| crystal | symmetry | functional | electron band mass [m₀] |
|---|---|---|---|
| C22H32Te4 | #2 | r²SCAN+D3(BJ)-ATM | 2.50 |
| KCO2H | #63 | DFT (PBEsol) | 2.02 |